Simulation summary

At the PBEsol level, Ge3 S1 Se1 Te1(11-20) surface (P3m1, No. 156) (thickness t = 5.9 Å) shows a specific surface energy of 0.4 J/m2.